DFT results

compound & symmetry & system & functional & remark & result \\
\hline
C4 Hf5 Nb1 & No. 164 & - & MACE-MPA-0 (machine-learned potential) & without LO-TO splitting & maximum zone-center phonon frequency (no LO-TO splitting) 591 cm-1 \\
Ca1 Hf2 O6 Pb1 & No. 38 & at 10 GPa & MACE-MPA-0 (machine-learned potential) & - & volume per atom 13.0 Å3/atom \\
Hf1 O4 Zr1 & No. 115 & - & DFT (r2SCAN) & - & average electron effective mass 0.89 m0 \\
Bi2 Te4 Zn1 & - & 2D form, strained +1.2% along both in-plane axes & HSE06@PBE & - & EA 4.33 eV \\
trilayer nickelate La4Ni3O8 & - & (100) biaxial strain, ε = +1% & MACE-MPA-0 (machine-learned potential) & - & E_strain 0.922 meV/atom; average in-plane normal stress (+ tensile, − compressive) 0.884 GPa \\
Li2TaNbO6 & R-3 & - & DFT (PBE) & doubtful: it includes the strain energy of another functional's geometry & formation energy from the elements -2.64 eV/atom \\
TaNbO4 & Cmmm & - & CHGNet 0.3.0 (machine-learned potential) & without LO-TO splitting & maximum zone-center phonon frequency (no LO-TO splitting) 474 cm-1 \\
Ge1 O8 Si2 Sn1 & No. 5 & [100] axis strained uniaxially by -1.6% & PBE+D3(BJ) & - & directional harmonic mean hole mass ⟨1/mh*⟩⁻¹ 2.808 m0 \\